Computed values

| crystal | symmetry | functional | remark | enthalpy of formation [eV/atom] |
|---|---|---|---|---|
| ordered Zr0.5Ti0.5Te3 | Pm | LDA | doubtful: it includes the strain energy of another functional's geometry | -0.62 |
| ordered ZrAuGa0.5Al0.5 | P-6m2 | LAK | doubtful: it includes the strain energy of another functional's geometry | -0.55 |
| Li3SbTe4 | I-42m | HSE06 | - | -0.63 |
| Ca2PI | R-3m | LDA | - | -1.62 |